Computed values

## GaBiO₃ (Pcca), (001) slab, 9.9 Å slab
HSE06 results
computed direct band gap: 2.893 eV

## RhCoF₆ (R3̄), (112̄0) slab, 5.0 Å slab
r2SCAN+rVV10 results
electron affinity: 7.4 eV

## Zn₂BeTeSe₂ (Cm)
PET-OMAD-S+D3(BJ) (machine-learned potential) results
ΔEf: -0.5 eV atom⁻¹

## SnZnO₃ (Pnc2), (010) slab, 15.6 Å slab
PBEsol results
γ_surf: 1.2 J/m2